Simulation summary

Formula & Space group & Theory & Formation energy [eV per atom] \\
\hline
tetragonal ZnInGaS4 & I-4 & r2SCAN+rVV10 & -0.8 \\
monoclinic Cu7Sn2S8 & Pm & r2SCAN & -0.4 \\
tetragonal ZrGeTe & I4/mmm & r2SCAN & -0.9 \\
monoclinic LiCo3O6 & C2/m & r2SCAN+U & -1.2 \\